- Ni2Cu7 (P-31m), neutral Cu vacancy (next to 10 Cu and 2 Ni), 27-atom cell: r2SCAN D(E) averaged from about 0.4 eV below to about 0.4 eV above EF 0.575 states/eV per atom
- rhombohedral SrInB2O6 (R-3, No. 148), cadmium substituting for indium (CdIn), substituted fraction x = 1/4: r2SCAN D(E) averaged from about 0.4 eV below to about 0.4 eV above EF 0.438 states/eV per atom
- trigonal HfNbMo2N4 (P3m1, No. 156): HSE03 D(E) averaged from about 0.4 eV below to about 0.4 eV above EF 0.433 states/eV per atom
- tetragonal Pd15CuIn4 (P4/mmm, No. 123), neutral interstitial nitrogen (N_i), 40-atom host supercell: r2SCAN D(E) averaged from about 0.4 eV below to about 0.4 eV above EF 0.697 states/eV per atom
- shandite-type Ni3In2Se2, platinum substituting for nickel (PtNi), substituted fraction x = 1/12: vdW-DF-cx D(E) averaged from about 0.4 eV below to about 0.4 eV above EF 0.519 states/eV per atom
- tetragonal LaRuNAs (P4/nmm, No. 129), neutral interstitial lanthanum (La_i), 32-atom host supercell: HSE06 D(E) averaged from about 0.4 eV below to about 0.4 eV above EF 0.178 states/eV per atom
- orthorhombic Hf3Co2CuAu2 (Ama2, No. 40): r2SCAN D(E) averaged from about 0.4 eV below to about 0.4 eV above EF 0.625 states/eV per atom, energy relative to the composition-weighted average of Hf3Co2Au3 and Hf3Co2Cu3 in their P-62m forms -10.21 meV atom⁻¹
- Ba4Ga2O (P21/m), neutral Ga interstitial, 28-atom cell: HISS D(E) averaged from about 0.4 eV below to about 0.4 eV above EF 0.526 states/eV per atom
- tetragonal TiNi4P2 (P42/mnm, No. 136): LDA D(E) averaged from about 0.4 eV below to about 0.4 eV above EF 0.772 states/eV per atom
- W: BEEF-vdW D(E) averaged from about 0.4 eV below to about 0.4 eV above EF 0.471 states/eV per atom
- cubic VCo3 (Pm-3m, No. 221), germanium substituting for vanadium (Ge_V), substituted fraction x = 1/8: SOGGA D(E) averaged from about 0.4 eV below to about 0.4 eV above EF 1.070 states/eV per atom
- triclinic YZrSe3 (P-1, No. 2), neutral yttrium vacancy (VY), 30-atom host supercell: vdW-DF-C09 D(E) averaged from about 0.4 eV below to about 0.4 eV above EF 0.359 states/eV per atom
- Pd9Au2Ag (P4/mmm), In substituting for Au, 1 in 4: HSE06 D(E) averaged from about 0.4 eV below to about 0.4 eV above EF 0.675 states/eV per atom
- tetragonal MoNi2Si2 (P4/mbm, No. 127), neutral nickel-on-molybdenum antisite defect (NiMo), 30-atom host supercell: optB88-vdW D(E) averaged from about 0.4 eV below to about 0.4 eV above EF 0.321 states/eV per atom
- rhombohedral Mg4PdZn2 (R-3m, No. 166): r2SCAN+rVV10 D(E) averaged from about 0.4 eV below to about 0.4 eV above EF 0.307 states/eV per atom
- trigonal CoAl6Si2 (P31m, No. 157), germanium substituting for silicon (GeSi), substituted fraction x = 1/12: rMS-RPBEl D(E) averaged from about 0.4 eV below to about 0.4 eV above EF 0.261 states/eV per atom